Simulation summary

[r²SCAN] Sn3ZnPt12 (space group P4/mmm): states at the Fermi level = 0.47 per eV per atom
[r²SCAN] Nb3Ti2Ge3 (space group Cmcm): field gradient Vzz (Ti) = -2.65 ×10²¹ V/m², field gradient's asymmetry (Ti) = 0.67, quadrupole coupling size (Ti) = 15.8 MHz, highest NQR line (Ti) = 3.23 MHz